Simulation summary

| formula | space group | case | functional | remark | result |
|---|---|---|---|---|---|
| in-plane V_Se–V_Se complex in freestanding single-layer 2H-WSe2 | - | - | r2SCAN+rVV10+SOC | such values missed their lab check | acceptor ionization energy (0/-) 1.11 eV; (0/-) acceptor level below the conduction band 0.31 eV; ε(0/-1) − E_vac -3.98 eV; (-/2-) double acceptor level above the valence band 1.92 eV; (-/2-) double acceptor level below the conduction band -0.50 eV; ε(-1/-2) − E_vac -3.17 eV |
| gas-phase reaction TiH(NMe2)3 → Ti(NMe2)3 + H | - | - | r2SCAN-D4//PBE0-D3(BJ) | not checked against measurements | DH_298 (bond dissociation enthalpy) 290.7 kJ mol⁻¹ |
| isolated Rh adatom at an Sb-alloyed A-type step edge on Rh(111) (Sb in alternate edge sites) | - | - | transition-state theory on RPBE with PBEsol's prefactor | the same calculation in r2SCAN+rVV10 missed its lab check on barriers; the adatom is metastable, as it's lower once it enters or rearranges the surface; the added element's arrangement is assumed; only a scale, as the barrier is under 3 kT | hop frequency per pathway on the terrace at 400 °C 1.7e+11 s⁻¹ |
| clean W(110) surface | - | reaction MoO2Cl2 → MoO2Cl* + Cl* at a full inhibitor layer of pyridine (bound by pyridine → C5H4N* + ½ H2; 4.7 per nm²), 1.48 nm² periodic slab, gas held at 10 Pa | transition-state theory on r2SCAN+rVV10 | not checked against measurements; from a constrained structure, not a true saddle; the adsorbed precursor is ionized, so this holds only at about one per cell; the inhibitors move aside, over an unknown barrier; the top may be a constrained point on the way into the layer; with estimated vibrations | lg(A/s⁻¹) for the forward reaction of the adsorbed reactant, T = 400 °C 12.0; lg(k/s⁻¹) for the reaction starting from the adsorbed state, 400 °C 3.8 |
| Ru(0001), with a quarter layer of O in hcp hollows (2×2) | - | surface Ru atom (bonded to 9 Ru, and to C of the adsorbate; 1.1 Å below the adsorbate-free surface's top heavy atom) beside reacted GaEt3 (split into C4H10Ga (on Ru) and C2H5 (on Ru)), coverage 0.99 per nm² | PBEsol ΔSCF on r2SCAN+rVV10 geometries | its lab check passed, but had no case like this; other products may be lower | Fermi-referenced Ru 3d5/2 XPS binding energy calibrated to a single measured peak 279.61 eV; XPS chemical shift of Ru 3d5/2 from the substrate component -0.39 eV |
| ClF3 adsorbed at the a-Si3N4 surface with 4.3 nm⁻² NH2 and 4.3 nm⁻² NH | - | coverage 0.86 per nm², reacted: split into FCl (unbound) and 2 × F (on Si), 2 Cl-F bonds opened | rev-vdW-DF2//r2SCAN+rVV10 | not checked against measurements; one small patch, and a learned potential made the glass; the surface is metastable, as it has a lower form; other products may be lower | E_ads for reactive adsorption from the gas phase (negative if exothermic) -4.11 eV |
| freestanding Hf0.5Zr0.5O2 membrane with (010) faces and 4 cation layers, derived from the polar oIII polymorph (Pca2_1) | - | polar c axis, layer-by-layer Hf/Zr ordering, no adsorbates | one-shot HSE06 on r2SCAN+rVV10 orbitals and geometries | not checked against measurements; the k-mesh can miss a band edge | energy from the valence band maximum to the vacuum level (average of both surfaces) 8.15 eV; mean of the top- and bottom-surface EAs 2.81 eV; computed band gap E_g (counting any surface states) 5.34 eV |
| the product complex of the gas-phase ligand exchange Pt(acac)2 + Al(CH3)3 → Pt(acac)(CH3) + Al(acac)(CH3)2 | - | singlet; acac: acetylacetonate | ωB97X-D3(BJ) | - | relative entropy at 298 K and 1 bar (vs. separated reactants) -187.0 J/(mol K); bond length d_Pt–Al of the additional bond between the two reacting species 2.35 Å; Mayer bond order of the additional Pt–Al bond between the two reactants 0.78; bond length d_Pt–C of the additional bond between the two reacting species 2.04 Å; Mayer bond order of the additional Pt–C bond between the two reactants 0.92; Σq_Hirshfeld (atoms of reactant 1) 0.06 e |
| otherwise clean Ge(001)-2×1, strained by −1.5% in its plane | - | reaction H* + H* → H2(g) (recombinative desorption) at neighbouring atoms of two dimers in one row (Ge-H and Ge-H), 2.48 nm² cell | rev-vdW-DF2//r2SCAN+rVV10 | not checked against measurements | reaction energy with products at infinite separation 0.60 eV; reaction energy to the adsorbed products, before desorption 0.54 eV; desorption energy of the volatile product 0.06 eV |
| gaseous Sr(dmp)2 | - | dmp: 3-dimethylaminopropyl | PBE0-D3(BJ) | - | shortest Sr-C distance, centre to ligand 2.569 Å; longest center-to-ligand Sr-C distance 2.581 Å; shortest Sr-N distance, centre to ligand 2.684 Å; longest center-to-ligand Sr-N distance 2.701 Å; IAO partial charge of the central Sr atom 1.65 e; net atomic charge of the central strontium atom by Bader partitioning 1.49 e |
| nitrogen-on-oxygen substitutional defect in Ga2O3 (amorphous) | - | O site, pre-defect bonds to Ga of 1.86/1.86/1.91 Å, E_F = E_C, vs. ½N2 and ½O2 | HSE06 (relaxed in HSE06) | a learned potential made the glass; not checked against measurements, and a related check on crystals missed; one site in one model | formation energy at charge 0 4.97 eV; formation energy at charge -1 3.12 eV |
| aluminum arsenide | F-43m, no. 216 | under uniaxial tension along [100], all other stress components relaxed | DFT (PBEsol) | - | tensile stress (true) at 1% extension 0.74 GPa; tensile stress (true) at 2.5% extension 1.88 GPa; tensile stress (true) at 5% extension 3.97 GPa; tensile stress (true) at 7.5% extension 6.18 GPa; tensile stress (true) at 10% extension 8.52 GPa; tensile stress (true) at 12.5% extension 10.9 GPa |
| polar orthorhombic (Pca21) Hf0.5Zr0.5O2 with Sc on 6.25% of the cation sites and Ta on 6.25% of the cation sites | - | stress-free, one quasi-random Hf14Zr14Sc2Ta2O64 cell, uniform polarization reversal with oxygen crossing the cation planes, through Pbcm | HSE06 on r2SCAN+rVV10 geometries | not checked against measurements | ferroelectric switching energy barrier 175.6 meV per formula unit |
| (0001)-oriented wurtzite Ga0.67Sc0.33N between short-circuited titanium-terminated TiN(111) electrodes | - | thickness: 8 cation planes, alloy ordering: zigzag chains of the minority cation, electrodes: B1 TiN strained to the film, domain state: single | r2SCAN+rVV10 | not checked against measurements | average out-of-plane polar displacement of cations relative to anions in the bulk 0.58 Å |
| GaEt3 adsorbed on bare Si(100), with buckled dimers (p(2×2)) | - | coverage 0.85 per nm², reacted: split into GaC4H10 (on Si) and C2H5 (on Si), 1 Ga-C bond opened | r2SCAN+rVV10 | this method missed its lab check; other products may be lower | E_ads for reactive adsorption from the gas phase (negative if exothermic) -3.16 eV |
| one Pd atom on free-standing monolayer 1T-ZrS2 with one S vacancy in the upper face | - | - | rev-vdW-DF2 on r2SCAN+rVV10 geometries | not checked against measurements | penetration barrier from above, relative to the landing site 1.84 eV; through-sheet diffusion barrier from below, starting at the landing site 1.31 eV |
| a-InGaZnO (In:Ga:Zn = 10:1:1) | - | O atom (bonded to 3 In and 1 Ga; 2.76 Å from the defect) at an O vacancy holding one H (charge +1; as H on metal; the missing O was bonded to 4 In; nearest metals In at 2.0 Å, In at 2.3 Å, In at 2.6 Å, In at 2.7 Å and Ga at 3.4 Å) | r2SCAN meta-GGA | such values missed their lab check; a learned potential made the glass; the sign means little, as η is near 1 | C_Q (e²qQ/h) of ¹⁷O 2.14 MHz; asymmetry parameter of the nuclear quadrupole interaction 0.95 |
| antipolar orthorhombic Pbca ZrO2 with an antimony cation fraction of 18.8% and a compensating oxygen-vacancy concentration of 4.69% of O sites | - | 0 GPa, Zr26Sb6O61 quasirandom supercell, single configuration | r2SCAN+rVV10 | a more distorted form of the stress-free antipolar phase is lower | average QTAIM atomic charge of Sb 1.99 e; average QTAIM atomic charge of Zr 2.68 e; average QTAIM atomic charge of O -1.34 e |
| Si at the Al(111)/TiN(111) coincidence interface with Ti-terminated TiN | - | interfacial solute density of one atom per 0.90 nm², 13:12 surface cells in coincidence at 16.1°, TiN side strained by -1.7% and -1.7% | DFT (PBEsol) | not checked against measurements; an idealized interface, with no sites tried inside the TiN | segregation energy at the preferred site with respect to the substitutional position in bulk Al (negative = exothermic) -0.50 eV |
| wurtzite gallium(III) nitride | P6_3mc, no. 186 | substitutional manganese on the gallium site, charge state -1, 5 unpaired electrons, free-carrier scattering neglected, defect concentration 1 × 10²⁰ cm⁻³, directionally averaged | PBEsol (partly with r2SCAN force constants) + T-matrix and Boltzmann transport | the same calculation in r2SCAN missed its lab check on dopants that give free carriers; the defect's scattering is probably a little low; leaves out scattering by the defect's spin or reorientation | lattice thermal conductivity at 300 K with a boundary scattering length of 20 nm 17.7 W/m·K; lattice thermal conductivity at 300 K with a boundary scattering length of 100 nm 43.3 W/m·K; lattice thermal conductivity at 300 K with a boundary scattering length of 1000 nm 91.5 W/m·K |
| Mo(CO)2(a) → Mo(CO)(a) + CO(a) on nitrogen-precovered molybdenum (321) at 10.8 N nm⁻² | - | periodic surface cell of 1.11 square nanometres | rev-vdW-DF2 | this method missed its lab check on clean surfaces' barriers; the surface itself rearranges; the layer rearranges into a higher form than its reference, and a lower one may exist; the layer has a lower arrangement that the search missed; the search may have missed a lower arrangement of the layer; only an estimate, as no saddle converged | activation energy (E_a) relative to the adsorbed reactant state 0.66 eV |
| gaseous C6HF5 | - | name: pentafluorobenzene | ωB97M-V//ωB97X-D3(BJ) | - | proportion of C 2p character in the vertically ionised molecular orbital 72 %; proportion of F 2p character in the vertically ionised molecular orbital 23 %; residual weight of the vertically ionized orbital after projecting out the occupied free-atom shells 5 %; r_rms of the orbital vacated on vertical ionisation 1.9 Å |
| gas-phase dissociative electron attachment e⁻ + HfCl3(dmp) → HfCl2(dmp) + Cl⁻ | - | dmp: 3-dimethylaminopropyl | r2SCAN-D4//ωB97X-D3(BJ) | not checked against measurements | 0 K thermochemical limit for the reaction 1.76 eV |
| elementary step Pt(CH3)3* → Pt(CH3)2* + CH3* on Si-terminated PtSi(011) (b < a < c setting) | - | - | harmonic transition-state theory on r2SCAN+rVV10//rev-vdW-DF2 | the same calculation in rev-vdW-DF2 missed its lab check on barriers; no saddle was found on the path | decadic logarithm of the forward rate coefficient in s⁻¹ at 200 °C 13.0; decadic logarithm of the forward rate coefficient in s⁻¹ at 300 °C 13.1; decadic logarithm of the forward rate coefficient in s⁻¹ at 400 °C 13.1 |
| reaction Co(tmeda)* → Co(CH3N(CH3)CH2CHN(CH3)CH3)* + H* on Si-terminated CoSi2(111) | - | tmeda: tetramethylethylenediamine | harmonic transition-state theory on r2SCAN+rVV10//rev-vdW-DF2 | the same calculation in rev-vdW-DF2 missed its lab check on barriers; the barrier may be too low, as DFT didn't follow the whole path | decadic logarithm of the forward rate coefficient in s⁻¹ at 200 °C 5.5; decadic logarithm of the forward rate coefficient in s⁻¹ at 300 °C 6.9; decadic logarithm of the forward rate coefficient in s⁻¹ at 400 °C 7.9; log10 k_b (s⁻¹ per site, unit coverages) at 300 °C 4.4 |
| gas-phase reaction CrO2(OtBu)2 → CrO2(OtBu) + OtBu | - | - | PBE0-D3(BJ) | - | reactant Cr-O distance to the leaving group 1.725 Å; cumulative Wiberg-Mayer bond order of the leaving ligand to the remaining fragment 0.89; relaxed force constant (1/compliance constant) of the scissile bond 422 N/m; total Bader charge of the departing ligand in the reactant complex -0.39 e; bond snapping energy (electronic, unrelaxed fragments) 336 kJ mol⁻¹ |
| wz-Al0.67Sc0.33N with a cation-site La concentration of 8.33% | - | (0001) film, +1% biaxial strain, one Al28Sc16La4N48 SQS, lowest-barrier unconstrained switching path found, 48 f.u. | r2SCAN+rVV10 | - | volume per cation at the transition state 25.12 Å^3; (c/a)_TS 1.526; computed band gap E_g (at the transition state) 2.68 eV |
| wurtzite Al0.67Sc0.33N with In on 12.5% of the cation sites | - | stress-free, one quasi-random Al26Sc16In6N48 cell, uniform polarization reversal through the layered hexagonal structure | r2SCAN meta-GGA | not checked against measurements | ferroelectric switching energy barrier 120.8 meV per formula unit; ΔE(reversed − initial), same dopant site occupancy 6.4 meV per formula unit; P_s = ΔP/2 along the c axis 109.6 μC/cm² |
| a-InGaZnO (In:Ga:Zn = 1:1:2) | - | Zn atom (bonded to 3 O at 1.85 to 1.99 Å), defect-free, melt-quenched sample 2 | HSE06 on r2SCAN geometries | such values missed their lab check; a learned potential made the glass | ⁶⁷Zn NMR quadrupolar coupling parameter C_Q 53.5 MHz |
| reaction Mo(N(CH3)2)4(NH)* → Mo(N(CH3)2)4* + NH* on Mo/N-terminated β-Mo2N(001) | - | - | r2SCAN+rVV10//rev-vdW-DF2 | the same calculation in rev-vdW-DF2 missed its lab check | activation energy (E_a) relative to the adsorbed reactant state 1.20 eV |
| single Ag atom on freestanding pristine monolayer 1T-SnS2 | - | adsorbed state, 48-atom supercell of the sheet | r2SCAN+rVV10 | the spin state depends on the k-mesh | E_HOMO vs. vacuum level on the side with the atom -5.04 eV; E_LUMO − E_vac (atom side) -4.92 eV |
| a-InGaZnO (In:Ga:Zn = 4:1:1) | - | In atom (bonded to 6 O; to 5 O without the defect; 3.80 Å from the defect) at an O vacancy (charge +2; the missing O was bonded to 2 In, 1 Ga and 1 Zn; nearest metals Ga at 2.3 Å, In at 2.3 Å, In at 2.5 Å, Zn at 2.7 Å and In at 3.6 Å) | HSE06 on r2SCAN geometries | such values missed their lab check, which had only other elements; a learned potential made the glass; includes a lasting rearrangement of the glass; the sign means little, as η is near 1 | ¹¹⁵In nuclear quadrupole coupling constant (C_Q) 145 MHz |